Computed values

1. one Sc atom on free-standing monolayer GaSe with one Se vacancy in the upper face, where it lands from above, in a periodic sheet of 63 atoms: HSE06+rVV10 on r²SCAN+rVV10 geometries HOMO level, with the atom-side vacuum level as zero -5.02 eV, bottom empty electronic level, measured from the vacuum level on the side where the atom sits -3.74 eV
2. one Ta atom on free-standing single-layer 1H-MoS2 with 2 S vacancies at nearest separation across the two faces, at +6% (tensile) biaxial strain, adatom at its adsorption site, supercell with 79 sheet atoms: HSE06+rVV10 on r²SCAN+rVV10 geometries HOMO level, with the atom-side vacuum level as zero -5.92 eV, bottom empty electronic level, measured from the vacuum level on the side where the atom sits -5.04 eV
3. one Zr atom on a perfect GaSe monolayer without a substrate, adatom at its adsorption site, supercell with 64 sheet atoms: r²SCAN+rVV10 HOMO level, with the atom-side vacuum level as zero -5.78 eV, bottom empty electronic level, measured from the vacuum level on the side where the atom sits -4.19 eV
4. one In atom on free-standing pristine monolayer WSe2 in the 1H phase, under 2% biaxial tension, adatom at its adsorption site, supercell with 81 sheet atoms: r²SCAN+rVV10 (remark: the spin state depends on the k-mesh) HOMO level, with the atom-side vacuum level as zero -3.71 eV, bottom empty electronic level, measured from the vacuum level on the side where the atom sits -3.63 eV
5. one Ca atom on suspended single-layer 1T-HfSe2 with a closest-spaced pair of V_Se, one per face, adatom at its adsorption site, supercell with 46 sheet atoms: r²SCAN+rVV10 (remark: the spin state depends on the k-mesh) HOMO level, with the atom-side vacuum level as zero -4.13 eV, bottom empty electronic level, measured from the vacuum level on the side where the atom sits -4.01 eV
6. individual Re atom on a free-standing 1H-WS2 membrane with a hole of one W atom and the six S atoms bonded to it, adatom at its adsorption site, supercell with 74 sheet atoms: HSE06+rVV10 on r²SCAN+rVV10 geometries HOMO level, with the atom-side vacuum level as zero -6.01 eV, bottom empty electronic level, measured from the vacuum level on the side where the atom sits -5.20 eV
7. single Ca atom on suspended single-layer 1T-PtSe2 with one V_Se in the top face, adsorbed state reached from the upper face, periodic substrate layer of 47 atoms: r²SCAN+rVV10 HOMO level, with the atom-side vacuum level as zero -5.01 eV, bottom empty electronic level, measured from the vacuum level on the side where the atom sits -4.46 eV